DFT results

- Ta substituting for Hf at the 180° domain wall on (010) in ferroelectric orthorhombic (Pca2_1) HfO2, tetragonal order parameter of opposite sign on the two sides, polar layers in registry, local Pbca stacking, charge q = +1, defect at (0, 0, 0) referred to the nonpolar parent cell, 53 Å² of wall per defect: r²SCAN+rVV10 distance from Ta to its nearest bonded neighbor at the lowest-energy domain-wall site 1.92 Å, Bader partial charge of the tantalum atom at its most favorable site at the domain wall 3.05 e, shortest bond length of Ta in the energetically favored domain 1.92 Å, Bader charge on Ta in the energetically favored domain 3.05 e